DFT results

According to ωB97M-V//ωB97X-D3(BJ), gaseous MoOClBr⁺ (cation of: bromochlorooxomolybdenum) has a multiplicity of the most stable spin state of 2.
According to r²SCAN, the silicon–silicon complex (SiGa–SiGa) in InGaZnO4 (P2/m, #10) (Ga and Zn ordered in rows, charge +2, Ci but nearly C2h symmetry, atom: the other of the defect's two Si, with 4 O as neighbours) has an on-site force constant along the stiffest axis (all other atoms fixed) of 46.1 eV/Å², an intermediate principal value of the onsite force-constant tensor Φii (all other atoms clamped) of 41.3 eV/Å² and a self-force constant along the softest principal axis with the rest of the lattice frozen of 33.9 eV/Å².
At the RPBE level, Al at the Cu(111)/TiN(111) coincidence interface with Ti-terminated TiN (0.66 nm² of interface per solute atom, surface cell ratio 4:3, relative rotation 30°, residual TiN strain -2.4% / -2.4%) (remark: the same calculation in r2SCAN missed its lab check; an idealized interface, with no sites tried inside the TiN; the conductor would break within itself first) shows a free-surface minus interface segregation energy per solute atom (Rice-Wang, negative = embrittling), with the solute on the Cu fracture surface of 0.13 eV.
At the r²SCAN+rVV10 on rescaled rev-vdW-DF2 geometries level, Pt(111) with one Pt atom 2.3 Å below the surface replaced by Ni (remark: the same calculation in rev-vdW-DF2 missed its lab check on pure metals; magnetic, but relaxed without spin) shows a substitution energy relative to bulk Pt and ferromagnetic bulk Ni of -0.21 eV.